First-principles data

HSE06 gives a Zn atom (bonded to 3 O at 1.97 to 2.09 Å and 1 C at 2.04 Å; bonded to the added C; 3.8 Å into the amorphous InGaZn4O7 from the interface) at C on O's site with added H (charge 0; spin moment 1 μB; 1.4 Å into the amorphous InGaZn4O7 from the interface) in a stack of amorphous Al2O3 on amorphous InGaZn4O7 (remark: one small model of the interface; includes a wider rearrangement of the stack; a lower structure may be missing) a zinc partial atomic charge (IAO scheme, ground state) of 1.43 e.
HSE06 gives a Zn atom (bonded to 4 O at 1.92 to 1.98 Å; 6.3 Å into the amorphous InGaZnO4 from the interface) in a stack of amorphous InGaZnO4 with an amorphous HfO2 overlayer (remark: one small model of the interface) a zinc partial atomic charge (IAO scheme, ground state) of 1.53 e.
HSE06 gives a Zn atom (bonded to 3 O at 1.86 to 1.91 Å; 0.9 Å into the amorphous InGaZnO4 from the interface) in a stack of amorphous SiO2 on amorphous InGaZnO4 (model 2) (remark: one small model of the interface) a zinc partial atomic charge (IAO scheme, ground state) of 1.52 e.
HSE06 predicts that a Zn atom (bonded to 3 O at 1.91 to 2.01 Å and 1 N at 2.07 Å; bonded to the added N; 1.4 Å into the amorphous In3GaZn2O8 from the interface) at N on O's site with added H (charge 0; 2.4 Å into the amorphous In3GaZn2O8 from the interface) in a stack of amorphous HfO2 on amorphous In3GaZn2O8 (remark: one small model of the interface; a lower structure may be missing) has a zinc partial atomic charge (IAO scheme, ground state) of 1.52 e.